Computed values

amorphous SiO2 with 4.1 OH/nm², reaction [C7H17NO2Si]H* + Hf(NMe2)4 → [C7H17NO2Si]Hf(NMe2)3* + HNMe2 (Hf(NMe2)4 = tetrakis(dimethylamido)hafnium) at a full inhibitor layer of (3-aminopropyl)triethoxysilane (bound by APTES + H* → SiC7H18NO2* + C2H6O; 1.4 per nm²), less one molecule per cell,, 1.45 nm² cell
functional: r2SCAN+rVV10
remark: one patch of a glass that a learned potential made; the slab has a lower form
QTAIM charge of the reacting H atom at the transition state: 0.47 e
QTAIM charge of the reacting Hf atom at the transition state: 2.47 e